Calculated properties

r2SCAN+rVV10 run on Sr2InSnN [P21/m, monoclinic] finished: Sr-4d N(EF) per eV per Sr atom = 0.046, In-5s N(EF) per eV per In atom = 0.005, In-5p N(EF) per eV per In atom = 0.068, Sn-5s N(EF) per eV per Sn atom = 0.00, Sn-5p N(EF) per eV per Sn atom = 0.019, N-2p N(EF) per eV per N atom = 0.011
r2SCAN meta-GGA run on Li2Mg2NiIrSn2 [P-4m2, tetragonal] finished: Ni-3d N(EF) per eV per Ni atom = 0.51, Ir-5d N(EF) per eV per Ir atom = 0.60, Sn-5s N(EF) per eV per Sn atom = 0.038, Sn-5p N(EF) per eV per Sn atom = 0.57